First-principles data

low-density amorphous InGaZnO₄ (5.24 g/cm³), O atom (bonded to 1 In, 1 Ga and 1 Zn; to 2 In, 1 Ga and 1 Zn without the defect; 2.63 Å from the defect) at an O vacancy holding two H (charge +2; as one H on metal and a hydroxyl; the missing O was bonded to 2 In and 2 Zn; nearest metals Zn at 1.9 Å, Zn at 2.0 Å, In at 2.3 Å, In at 2.7 Å and Ga at 3.5 Å)
functional: LAK on r²SCAN geometries
remark: such values missed their lab check; a learned potential made the glass
quadrupole coupling C_Q of ¹⁷O: 3.66 MHz